Computed values

bare ruthenium(0001), reaction [C2F3O2]* + HfCl4 → Cl* + [C2F3O2]HfCl3* at a full inhibitor layer of CF3COOH (bound by CF3COOH → C2O2F3* + ½ H2; 6.3 per nm²), at a gas pressure of 10 Pa, in a 1.57 nm² simulation cell by transition-state theory on r2SCAN+rVV10 (remark: not checked against measurements; a higher saddle may lie on the way; from a constrained structure, not a true saddle; with estimated vibrations) → log10 of the net rate per site in s⁻¹ at 150 °C, ignoring competing reactions -17.1, log10 of the net rate per site in s⁻¹ at 250 °C, ignoring competing reactions -13.9, log10 of the net rate per site in s⁻¹ at 350 °C, ignoring competing reactions -11.8
gas-phase dissociation c-C4F8⁻ → c-C4F7⁻ + F, parent molecule: octafluorocyclobutane by ωB97M-V//ωB97X-D3(BJ) (remark: not checked against measurements) → dissociation energy at 0 K 2.46 eV
an isolated pair of neutral Sc and Rb atoms, lowest electronic state found, positive if the Rb end is positive by scalar-relativistic r2SCAN → dipole moment at R = 2 Å 3.17 D, dipole moment at R = 2.2 Å 4.25 D, dipole moment at R = 2.4 Å 5.07 D, dipole moment at R = 2.6 Å 5.59 D, dipole moment at R = 2.8 Å 5.98 D, dipole moment at R = 3 Å 6.34 D
6-atom Ru cluster on TiN(111), with a full layer of O in the places of the next N, and H on one O in three by r2SCAN+rVV10 (remark: an idealized termination; this method missed its lab check; reactions weren't searched for, so a lower one may exist) → energy of the configuration with broken surface bonds relative to the lowest-energy intact one -2.37 eV